Calculated properties

* (100) CaPdPtGe$_{2}$ surface [I-4m2], 6.4 Å film: optB88-vdW (remark: doubtful: it includes the strain energy of another functional's geometry) surface energy 1.01 J/m²
* TiRhAs [P-62m], (10-10) surface, 16.7 Å film: r2SCAN surface energy 1.99 J/m²
* (100) In$_{3}$Al$_{2}$P$_{5}$ surface [C2], 4.5 Å film: MS0 (remark: doubtful: it includes the strain energy of another functional's geometry) surface energy 1.12 J/m²
* (110) Nb$_{2}$RhCo surface [P4/mmm], 7.9 Å film: PBEsol surface energy 2.66 J/m²
* LaZrCu [Cmcm], (001) surface, 7.4 Å film: BLYP (remark: doubtful: it includes the strain energy of another functional's geometry) surface energy 1.00 J/m²
* (10-10) Sc$_{3}$Ir$_{2}$Co surface [P-3m1], 11.6 Å film: MACE-MPA-0 (machine-learned potential) surface energy 1.80 J/m²
* (10-10) Hf$_{2}$ZnC surface [P6$_{3}$/mmc], 11.2 Å film: PBEsol surface energy 2.24 J/m²
* (100) Y$_{2}$HfRh$_{2}$ surface [P4/mbm], 13.9 Å film: MACE-MPA-0 (machine-learned potential) surface energy 1.37 J/m²
* (010) Y$_{2}$IrSi$_{2}$ surface [C2/m], 6.3 Å film: PET-OMAD-S (machine-learned potential) surface energy 1.72 J/m²
* (110) MgTiZn$_{2}$ surface [Fm-3m], 11.1 Å film: PBEsol surface energy 1.36 J/m²
* Sc3P [Pnma], (010) surface, 12.4 Å film: r2SCAN surface energy 1.58 J/m²
* MgRh2Al [P4/mmm], (110) surface, 8.5 Å film: PET-OMAD-S (machine-learned potential) surface energy 1.96 J/m²
* Sc2ZrO [P63/mmc], (11-20) surface, 7.9 Å film: r2SCAN surface energy 1.49 J/m²
* (11-20) HfTeH$_{2}$ surface [R3m], 10.6 Å film: LAK (remark: doubtful: it includes the strain energy of another functional's geometry) surface energy 0.43 J/m²
* (100) Ta$_{3}$Mo surface [Pmma], 4.6 Å film: vdW-DF-cx (remark: doubtful: it includes the strain energy of another functional's geometry) surface energy 3.08 J/m²
* (110) Mn$_{2}$NiAl$_{3}$ surface [P4/mmm], 5.9 Å film: r2SCAN surface energy 1.73 J/m²
* (100) LaAg$_{2}$Al$_{2}$ surface [I4/mmm], 9.0 Å film: HSE06 (remark: doubtful: it includes the strain energy of another functional's geometry) surface energy 1.21 J/m²
* (010) Y$_{2}$BiSbO$_{8}$ surface [Cmmm], 10.8 Å film: HSE06 surface energy 0.68 J/m²
* Ca4Sn2N [I41/amd], (001) surface, 21.5 Å film: PET-OMAD-S (machine-learned potential) surface energy 0.63 J/m²
* (101) Zr$_{3}$PdZn$_{2}$ surface [P4/mmm], 12.5 Å film: PBEsol surface energy 1.92 J/m²
* (001) BaZnCl$_{4}$ surface [Pbcn], 6.8 Å film: r2SCAN surface energy 0.19 J/m²
* (101) MnFe$_{2}$Ni$_{3}$ surface [P4/mmm], 7.2 Å film: HSE06 (remark: doubtful: it includes the strain energy of another functional's geometry) surface energy 1.89 J/m²
* Fr2TlRhF6 [Fm-3m], (110) surface, 9.8 Å film: HSE06 surface energy 0.26 J/m²
* (110) Ba$_{3}$Au$_{4}$Cu$_{2}$ surface [C2/m], 8.5 Å film: SOGGA (remark: doubtful: it includes the strain energy of another functional's geometry) surface energy 0.77 J/m²
* (110) Ba$_{5}$AgZn$_{4}$ surface [P4/mmm], 11.3 Å film: PET-OMAD-S (machine-learned potential) surface energy 0.34 J/m²
* (100) CdHg$_{2}$SeTe$_{2}$ surface [Cmc2$_{1}$], 20.2 Å film: PBEsol surface energy 0.16 J/m²
* (100) In$_{4}$S$_{3}$Se$_{3}$ surface [C2], 9.8 Å film: HSE06 surface energy 0.29 J/m²
* (10-10) Hf$_{6}$PdGa$_{2}$ surface [P-62m], 6.7 Å film: r2SCAN surface energy 2.08 J/m²
* (100) C11b molybdenum digermanide surface, 8.2 Å film: SevenNet-l3i5 (machine-learned potential) surface energy 1.48 J/m²
* zirconium monosulfide (ZrS) [P4/nmm], (100) face, 8.9 Å film: LDA (remark: doubtful: it includes the strain energy of another functional's geometry) surface energy 1.66 J/m²
* (110) Ta$_{5}$W$_{4}$Cu surface [P4/mmm], 9.1 Å film: HSE06 (remark: doubtful: it includes the strain energy of another functional's geometry) surface energy 2.98 J/m²
* (110) Mg$_{2}$Sc$_{2}$Co surface [I4/mmm], 8.8 Å film: PBEsol surface energy 1.13 J/m²